ωB97X-D3(BJ) gives gaseous SbCl3(NHMe2)⁺ (doublet, in loosely held pieces, cation of: trichloro(dimethylamine)antimony) a net atomic charge of antimony in the Hirshfeld scheme of 0.60 e, a lowest Hirshfeld partial charge on any Cl atom of -0.14 e, a highest Hirshfeld charge on any Cl atom of -0.13 e, a Hirshfeld spin population on the Sb atom of 0.00, a minimum Hirshfeld atomic spin population ρ_s(Cl) of 0.00 and a highest chlorine atomic spin population (Hirshfeld) of 0.01.